Calculated properties

At the r2SCAN meta-GGA level, Ti$_2$AgYO$_6$ (space group I$\bar{4}$2m) (remark: doubtful) shows a CBM effective mass of 1.88 m0.
At the GGA-PBE level, HfNbGe2O8 (space group I-4m2) shows a crystal density of 6.346 g/cm3, an average distance from each atom to its closest neighbor of 1.840 Å, a cell parameter a of 6.728 Å, a c-axis lattice parameter of 6.297 Å and an average distance from the Nb site to its 8 nearest neighbors of 2.182 Å.